Computed values

Li2AgSiF8 (No. 65) / DFT-r2SCAN / magnetic moment: 0.00 μB/atom
UZr2S6 (No. 162) / r²SCAN+rVV10 / magnetic moment: 0.00 μB/atom
Cs3Y2PuSe6 (No. 12) / r²SCAN+rVV10 / magnetic moment: 0.42 μB/atom
lanthanum monogermanide (LaGe) (No. 63) / DFT-r2SCAN / magnetic moment: 0.00 μB/atom
Ba3U2VO9 (P-3m1) / r²SCAN+U / magnetic moment: 0.00 μB/atom
Sc6CP2 (P21/c) / DFT-r2SCAN / magnetic moment: 0.18 μB/atom
MnNbOF5·4H2O (No. 4) / r²SCAN+U+rVV10 / magnetic moment: 0.00 μB/atom
TaNi3Pd2 (No. 65) / DFT-r2SCAN / magnetic moment: 0.00 μB/atom